Calculated properties

We ran hybrid DFT (HSE06) on F vacancy in In2GaF5 (C2/c) (site 8f at 0.06 0.31 0.16) and found that its (+1/-1) charge transition level above the VBM is 2.05 eV and its (+1/-1) charge transition level below the CBM is 0.86 eV.
When Cd vacancy in HgCdTe2 (P3m1) (in the growth that favours it most) is calculated with r2SCAN+rVV10 with HSE06 band edges (remark: further charges may be stable), the E$_{form}$ at the VBM (q = +4) is 2.13 eV, the E$_{form}$ at the VBM (q = +3) is 1.74 eV, the E$_{form}$ at the VBM (q = +2) is 1.28 eV, the E$_{form}$ at the VBM (q = 0) is 1.54 eV, the E$_{form}$ at the VBM (q = -1) is 1.64 eV and the E$_{form}$ at the VBM (q = -2) is 1.81 eV.
When the (100) face of InGa$_2$AlO$_6$ (C2/c) (terminated by Ga over O, from the bulk band edges) is calculated with hybrid DFT (HSE06), the E$_{vac}$ − E$_{CBM}$ is 4.74 eV.
We ran hybrid DFT (HSE06) on the $\mathrm{Li_{Ga}}$-$\mathrm{Li_{Ga}}$ associate in monoclinic Ga$_2$O$_3$ (remark: the host may rearrange around Li_Ga–Li_Ga(+2); shallow levels aren't counted) and found that its highest stable charge state q$_{max}$ is 2 e.
When Br vacancy in Rb3Sb2Br9 (P21/c) (site 4e at 0.18 0.7 0.61, in equilibrium with the phases into which the crystal would decompose) is calculated with r2SCAN+rVV10 with HSE06 band edges, the E$_{form}$ at the VBM (q = +1) is -0.21 eV, the E$_{form}$ at the VBM (q = 0) is 1.16 eV and the E$_{form}$ at the VBM (q = -1) is 3.20 eV.
When a $\mathrm{Ni_{Hf}}$ center in KAgHfTe$_2$Se (P2$_1$/m) is calculated with r2SCAN+rVV10 with HSE06 band edges (remark: further charges may be stable), the number of unpaired spins in charge state -1 is 3 and the number of unpaired spins in charge state -2 is 2.
We ran r2SCAN with HSE06 band edges on N on S's site in Zn4SeS3 (R3m) (site 3a at 0 0 0.56, in the growth that favours it most) and found that its midgap formation energy is 1.41 eV.
We ran DFT (r2SCAN) on an isolated Co solute atom in awaruite (FeNi$_3$) (remark: it replaces Ni; with a chemical potential of -0.16 eV for the replaced atom) and found that its solution energy relative to the elemental solute is -0.09 eV.
When the random-alloy phase of TiIr$_{1.5}$Zn$_{1.5}$ (Pm$\bar{3}$m) is calculated with DFT (r2SCAN), the mixing energy is -32.0 meV atom⁻¹, the symmetric Margules parameter W is -0.171 eV per shared site, the net spin magnetic moment per atom is 0.00 μ_B/atom, the mass density is 12.59 g/cc and the relative volume of mixing ΔV$_{mix}$/V$_{Vegard}$ is -0.7 %.
We ran DD-RSH-CAM on a $\mathrm{F_{Se}}$ center in monoclinic As$_2$Se$_3$ (P2$_1$/c) (atomic position 4e: 0.13, 0.62, 0.6) and found that its emission linewidth at 300 K for hole capture by the 0 charge state is 0.41 eV.
When a $\mathrm{Zn_{Al}}$ center in CuZn$_2$AlSe$_4$ (I$\bar{4}$2m) (Δμ at the growth limit of lowest defect ΔH$_f$) is calculated with r2SCAN with HSE06 band edges, the E$_{form}$ at the VBM (q = 0) is 1.00 eV and the E$_{form}$ at the VBM (q = -1) is 1.11 eV.
We ran DFT (r2SCAN) on the (114) face of La$_3$Pd$_4$Si$_4$ (Immm) (terminated by Si over Si and LaPd) and found that its surface energy per unit area is 1.08 J/m2.
When the (101) face of SrRu$_2$SiP (I4mm) (terminated by P over Ru and, on the other side, terminated by Si over Ru) is calculated with DFT (r2SCAN), the surface energy averaged over both terminations is 1.72 J/m2 and the half the trace of the mean surface stress tensor (tensile positive) is 0.9 N/m.
When Zn vacancy in MgZn4S5 (P3m1) (site 1b at 1/3 2/3 0.7, in the growth that favours it most) is calculated with r2SCAN with HSE06 band edges, the midgap formation energy is 1.19 eV.
When the (110) surface of ThRu4P12 (Im-3) (ending in half a plane of P over Ru2P2, from the bulk band edges) is calculated with hybrid DFT (HSE06), the E$_{vac}$ − E$_{CBM}$ is 4.18 eV.
We ran hybrid DFT (HSE06) on the (101) face of Sr$_5$Sb$_3$F (I4/mcm) (terminated by half a plane of Sr over Sb, from the bulk band edges) and found that its E$_{vac}$ − E$_{CBM}$ is 1.11 eV.